{"formula": "ClCsFRb", "sg": "P4mm", "case": "uniaxial strain ∥ [110]: +0.5%", "xc": "SevenNet-l3i5 (machine-learned potential)", "volume [Å³/atom]": 35.7}
{"formula": "CaPbSe₂", "sg": "R3̄m", "xc": "GGA-PBEsol", "electron effective mass [m_e]": 0.20}